the sublimation 1/2 Ga2(C7H16NO)2(tBu)4(s) → GaC15H34NO(g) (C7H16NO has SMILES CC(C)(C)NCCC[O-]), molecular crystal, space group C2/c, 4 formula units per primitive cell, an ordered model of a disordered crystal by PBE0-D4//rev-vdW-DF2 (remark: the same calculation in rev-vdW-DF2 missed its lab check on differences between like compounds) -> electronic energy change on sublimation (no vibrational terms) 108.7 kJ mol⁻¹, sublimation enthalpy at 298 K, estimated as the static lattice energy magnitude minus 2RT 103.8 kJ mol⁻¹